Calculated properties

According to r2SCAN+rVV10 with HSE06 band edges, the cubic BeSe(110)/cubic ZnSe2(110) interface has a valence band step from the substrate to the film of -0.72 eV and a conduction band step from the substrate to the film of 0.96 eV.